First-principles data

Formula	Symmetry	Case	Theory	Remark	Result
CaNiO2	P4/mmm	at 4 GPa	PBEsol	-	electronic density of states near the Fermi level (within about 0.2 eV) 0.587 states/eV per atom
Hg4SSe2Te	R3m	-1.5% biaxial strain in the (10-10) plane	HSE06	-	calculated band gap 0.00 eV
Be3Cd3SeTe5	No. 156	-	PBEsol	-	ΔHf -0.33 eV per atom
C12H16Cl4N2O6Pt	P-1	-	optB88-vdW	-	average electron effective mass 2.31 m0
NpSn3	No. 123	+1% (100) biaxial strain	PBEsol	-	c 4.579 Å; mass density 10.23 g/cc; average distance from each atom to its closest neighbor 3.224 Å; smallest first-neighbour distance of neptunium 3.224 Å; maximum first-shell Np–neighbour separation r_max 3.257 Å; lattice strain perpendicular to the (100) planes -0.999 %
Tl2Pd3Se4	No. 69	-	HSE06	-	calculated band gap 0.56 eV
La5Nb2O12	No. 12	-	r²SCAN	-	ΔHf -3.58 eV per atom
GaBr2I	No. 12	P = 2 GPa	r²SCAN	-	average electron effective mass 0.55 m0
SnSi7	No. 121	-	LDA	-	lowest zone-center optical phonon frequency (negative if imaginary) 109.5 cm⁻¹
KTmO2	No. 166	-	r²SCAN	-	volume 15.6 A^3/atom
In5Al3As4Sb4	No. 160	-	r2SCAN+D3(BJ)-ATM+SOC	-	ΔHf -0.30 eV per atom
C28H14Cl2N4	No. 2	-	r2SCAN+D3(BJ)	without LO-TO splitting	highest Γ-point phonon frequency 3205 cm⁻¹
Cu12In3Sn	No. 123	-	r²SCAN	-	ΔHf 0.03 eV per atom
In2Fe2STe3	No. 156	-	r²SCAN	-	electronic density of states near the Fermi level (within about 0.2 eV) 0.260 states/eV per atom; near-EF spin polarization 82.83 %; highest spin moment of any atom 2.886 Bohr magnetons
Ti3MoSi2	Fmm2	-	PET-MAD-S 1.6 (machine-learned potential)	-	lowest zone-center optical phonon frequency (negative if imaginary) 150.7 cm⁻¹
NbAu3	No. 59	-	HSE06	-	calculated band gap 0.00 eV
Co3Ni2Si5	No. 12	-	PBEsol	-	calculated band gap 0.00 eV
Hf2SnV2S10	P-3m1	-	HSEsol	-	calculated band gap 0.00 eV
AlB2-type VB2	P6/mmm	-1.6% biaxial strain in the (0001) plane	PBEsol	without LO-TO splitting	highest Γ-point phonon frequency 1006 cm⁻¹
Pb2ZnMoO6	No. 87	-	r²SCAN	-	volume 12.7 A^3/atom
Ca2NbO3	C2/m	-	r²SCAN	-	mass density 4.922 g/cc; β (conventional cell) 124.3 degrees
NbMo3Co3	No. 187	uniaxial [11-20] strain of -2.25%, laterally clamped	r²SCAN	-	calculated band gap 0.00 eV
ZnN6	No. 5	(010) in-plane biaxial strain of +2.4%, no out-of-plane cell relaxation	PBEsol	-	mh* (harmonic average over directions) 1.973 m0; E_strained − E_unstrained 1.090 meV/atom; average of the two in-plane principal stresses (tension taken as positive) 0.875 GPa
TaPt3	Pm-3m	+1% biaxial strain in the (110) plane	EAM (force field)	-	E_strained − E_unstrained 1.806 meV/atom; average of the two in-plane principal stresses (tension taken as positive) 1.804 GPa